Computed values

HSE06 with spin-orbit coupling run on vacancy-ordered double perovskite Cs2TeBr6 (Fm-3m), on the r2SCAN+rVV10 structure finished: calculated min. direct gap = 2.69 eV